Crystal  System  Functional  Remark  Result
TiN(111) with a mixed O/OH termination (O:OH = 2:1) filling all sites of the next N layer  N atom (in C8H27HfN4; bonded to 2 C and Hf) of reacted Hf(NMe2)4 (turned into C8H27HfN4 (with H3 from the slab, on O)), coverage 0.62 × 10¹⁴ cm⁻²  RPBE ΔSCF on r2SCAN+rVV10 geometries  its lab check passed, but had no case like this; an idealized termination; other products may be lower; the hole is probably overscreened in this small cell; a charge-transfer final state, so the main line may lie higher  N 1s binding energy (referenced to the Fermi level, calibrated to one measured line) 399.55 eV; N 1s binding energy shift relative to the substrate peak 2.33 eV
distorted form of the adsorbate-free c-TaN(100) surface  surface N atom (bonded to 4 Ta, and to Al of the adsorbate; 0.3 Å above the adsorbate-free surface's top heavy atom) beside intact adsorbed AlMe2(OiPr), coverage 0.65 × 10¹⁴ cm⁻²  PBEsol ΔSCF on r2SCAN+rVV10 geometries  its lab check passed, but had no case like this; the thin slab distorts; the surface is metastable, as it has a lower form; the slab is probably too thin, so it may be 0.4 eV off  N 1s binding energy (referenced to the Fermi level, calibrated to one measured line) 397.93 eV; N 1s binding energy shift relative to the substrate peak -0.71 eV
F- and NH-terminated amorphous Si3N4 (4.3 and 4.3 per nm², respectively)  surface N atom (bonded to H and 2 Si, and to B of the adsorbate; 0.8 Å below the adsorbate-free surface's top heavy atom) beside intact adsorbed BCl3, coverage 0.86 × 10¹⁴ cm⁻²  r2SCAN ΔSCF on r2SCAN+rVV10 geometries  its lab check passed, but had no case like this; one small patch, and a learned potential made the glass; the surface is metastable, as it has a lower form  N 1s core-level binding energy (CLBE, from the surface's pre-adsorption vacuum level, aligned to one measured peak) 404.22 eV; N 1s binding energy shift relative to the substrate peak 1.40 eV; initial-state component of the N 1s binding energy shift with respect to the substrate line 1.15 eV; final-state relaxation term in BE(N 1s) − BE(substrate N 1s) 0.25 eV
pristine Cu(111)  N atom (bonded to 2 C and As, and to Cu of the surface) of intact adsorbed As(NMe2)3, coverage 1.14 × 10¹⁴ cm⁻²  RPBE ΔSCF on r2SCAN+rVV10 geometries  its lab check passed, but had no case like this  N 1s binding energy (referenced to the Fermi level, calibrated to one measured line) 398.98 eV
amorphous HfO2 with 6.7 OH per nm²  N atom (in C6H19AlN3; bonded to H, 2 C and Al; donating an H bond to O) of reacted Al(NMe2)3 (turned into C6H19AlN3 (with H from the slab, on Hf and O)), coverage 0.84 per nm²  PBEsol ΔSCF on r2SCAN+rVV10 geometries  its lab check passed, but had no case like this; one small patch, and a learned potential made the glass; other products may be lower  N 1s core-level binding energy (CLBE, from the surface's pre-adsorption vacuum level, aligned to one measured peak) 405.30 eV
amorphous Al2O3 bearing 7.2 OH groups per square nanometer  N atom (bonded to C and W) of intact adsorbed W(NtBu)2(NMe2)2, coverage 0.45 × 10¹⁴ cm⁻²  r2SCAN ΔSCF on r2SCAN+rVV10 geometries  its lab check passed, but had no case like this; one small patch, and a learned potential made the glass; the surface is metastable, as it has a lower form; at best metastable, as a reacted form is lower  N 1s core-level binding energy (CLBE, from the surface's pre-adsorption vacuum level, aligned to one measured peak) 402.75 eV
α-cristobalite SiO2(101) with 4.9 single silanols per nm²  N atom (in C4H12NO3Si; bonded to H, C and Si; accepting an H bond from O, donating an H bond to O) of the adsorbed product of the step O-SiH2(NHtBu)* + O3 → O-SiH(NHtBu)(OOOH)* (earlier: SiH2(NHtBu)2 binds at O-H and loses NHtBu as tBuNH2), coverage 0.61 per nm²  HSE06 ΔSCF on r2SCAN+rVV10 geometries  its lab check passed, but had no case like this; the product may have lower forms  N 1s core-level binding energy (CLBE, from the surface's pre-adsorption vacuum level, aligned to one measured peak) 404.27 eV